Calculated properties

DFT-r2SCAN gives substitutional Cd on the Sc site (Cd(Sc)) in ordered Sc₀.₁₂₅Al₀.₈₇₅N (Cm) (chemically ordered alloy) a nearest-neighbour distance dNN of Cd (neighbour: N), charge 0 of 2.12 Å and a Cd off-site displacement, q = 0 of 0.11 Å. DFT-HSE06 gives substitutional Cd on the Ta site (Cd(Ta)) in orthorhombic tantalum(V) nitride (8f site, 6-fold N coordination, ⟨d⟩ = 2.09 Å) (remark: this charge state isn't settled) a nearest-neighbour distance dNN of Cd (neighbour: N), charge +3 of 2.10 Å, a Cd off-site displacement, q = +3 of 0.17 Å, a nearest-neighbour distance dNN of Cd (neighbour: N), charge +1 of 2.07 Å, a Cd off-site displacement, q = +1 of 0.07 Å, a nearest-neighbour distance dNN of Cd (neighbour: N), charge 0 of 2.07 Å and a Cd off-site displacement, q = 0 of 0.05 Å.